Computed values

Au₂MgZnPt₈ (Cm)
functional: PBEsol
mean distance from Mg to its 12 nearest neighbours: 2.795 Å
mean distance from Zn to its 12 nearest neighbours: 2.781 Å

Mg3Sc (Imm2)
functional: PBEsol
mean distance from Mg to its 12 nearest neighbours: 3.188 Å